Computed values

r²SCAN run on Ti2NbIn (P4/mmm) finished: enthalpy of formation = -0.16 eV atom⁻¹
r²SCAN run on SrGa2AsH2 (C2), no spin finished: enthalpy of formation = -0.45 eV atom⁻¹
PBEsol, of the electrons alone, at long wavelengths run on Li₂B₄O₇ (I4₁cd) finished: refractive index = 1.619, birefringence Δn = 0.059 [measured: refractive index = 1.6088 (single crystal, at 632.82 nm, in the basal plane, 298 K), size of the birefringence = 0.055 (at 1014 nm)]
r²SCAN run on AgBiSbAs₅P₈ (P2₁/m) finished: net magnetization = 0.00 Bohr magnetons per atom